Simulation summary

monoclinic C4N4O4Si (space group #14)
functional: HSE06+D3(BJ)
computed electronic band gap: 7.32 eV

Ta5Sb (space group P-62m)
functional: SevenNet-l3i5 (machine-learned potential)
remark: doubtful: the cell is unstable against strain in DFT
Hill shear modulus: 21.15 GPa
VRH Young's modulus: 61.07 GPa
νH: 0.444
speed of sound (longitudinal, polycrystalline): 3.723 km/s
transverse sound velocity vt of the polycrystalline aggregate: 1.185 km/s
θD^el: 150.9 K

tetragonal rubidium mercury tin selenide Rb2HgSnSe4 (space group #121)
functional: HLE16
orientationally averaged electronic relative permittivity εr,∞: 4.686
n_avg (long-wavelength limit, mean over directions): 2.165

tetragonal lanthanum rhodium iron phosphide La2Rh4FeP3 (space group #115)
functional: HSE03
magnetic moment: 0.33 μB/atom